First-principles data

We ran PBE on NbPBr [P-6m2] (remark: doubtful: it includes the strain energy of another functional's geometry) and found that its heat of formation is -0.43 eV per atom. We ran PBE on NbTi2VS8 [P2/m] (remark: doubtful: it includes the strain energy of another functional's geometry) and found that its heat of formation is -0.97 eV per atom. We ran PBE on Sc2GaN3 [C2/m] and found that its heat of formation is -1.22 eV per atom. When GeSSe [P3m1] is calculated with PET-MAD-S 1.6+D3(BJ) (machine-learned potential), the heat of formation is -0.26 eV per atom. When B6Al2P7As [P3m1] is calculated with LDA (remark: doubtful: it includes the strain energy of another functional's geometry), the heat of formation is -0.23 eV per atom. We ran PBE+U on CsNi2O3 [C2/m] and found that its heat of formation is -1.08 eV per atom. When 1T-SnSSe is calculated with rev-vdW-DF2, the heat of formation is -0.37 eV per atom. We ran PBE on Zr3TaS8 [P2/m] (remark: doubtful: it includes the strain energy of another functional's geometry) and found that its heat of formation is -1.45 eV per atom. Measurements on YAlO3 (perovskite, Pnma) find a formation enthalpy of -1813.4 kJ/mol (298 K). When YAlO3 [R-3c] is calculated with PBEsol, the heat of formation is -3.39 eV per atom. We ran optB88-vdW on Ga4P3 [R-3m] (remark: doubtful: it includes the strain energy of another functional's geometry) and found that its heat of formation is -0.06 eV per atom. We ran RPBE on TaVC [P3m1] and found that its heat of formation is -0.53 eV per atom. We ran PBE on GeBi2STe3 [Imm2] and found that its heat of formation is -0.06 eV per atom. We ran PBE+D3(BJ) on ordered In0.25Ga0.75Te0.25Se0.75 [P3m1] and found that its heat of formation is -0.44 eV per atom. When Mg4ScNbO8 [I-4] is calculated with LDA (remark: doubtful: it includes the strain energy of another functional's geometry), the heat of formation is -3.04 eV per atom. When GeSn2SSe2 [P3m1] is calculated with PBEsol, the heat of formation is -0.38 eV per atom. We ran PBE+D3(BJ) on Al3Ga3N4P2 [Amm2] (remark: doubtful: the cells may differ in a second way, such as a distortion that only some of them made, so their differences needn't come from the stated change) and found that its heat of formation is -0.31 eV per atom. We ran SevenNet-l3i5 (machine-learned potential) on Zr3Mo2CrN6 [P3m1] (remark: not the ground state) and found that its heat of formation is -0.82 eV per atom. We ran PBE+D3(BJ) on BaGeCO [P3m1] and found that its heat of formation is -0.57 eV per atom. When ordered AlTe0.5Se0.25S0.25 [P3m1] is calculated with LDA (remark: doubtful: it includes the strain energy of another functional's geometry), the heat of formation is -0.54 eV per atom. We ran WC on MnPdGe [P-62m] (spins ferromagnetic) (remark: doubtful: it includes the strain energy of another functional's geometry) and found that its heat of formation is -0.28 eV per atom. We ran PET-OMat-S (machine-learned potential) on ordered Mg0.375Hg0.625Se0.25Te0.75 [R3m] and found that its heat of formation is -0.45 eV per atom. We ran PBEsol on ordered ScGa0.5Al0.5S3 [R3] and found that its heat of formation is -1.34 eV per atom. We ran LDA on Al7Ge2Si7 [P3m1] (remark: doubtful: it includes the strain energy of another functional's geometry) and found that its heat of formation is 0.28 eV per atom. When YScSi2O7 [C2] is calculated with PW91 (remark: doubtful: it includes the strain energy of another functional's geometry), the heat of formation is -3.21 eV per atom.